Calculated properties

Q: What does HSE06 give for the aluminum-sodium pair (Al_Si–Na_i) in low quartz (silicon dioxide) (remark: the host may rearrange around Al_Si–Na_i(-2); some electrons of Al_Si–Na_i(-2) may be the host's own)?
A: The net spin moment at charge -2 is 0 μ_B.

Task: estimate the HSE06 result for Ba on Hf's site next to S on O's site in monoclinic HfO2 in P21/c (remark: Ba_Hf–S_O(+4) may not be converged).
Answer: net spin moment at charge +4 0 μ_B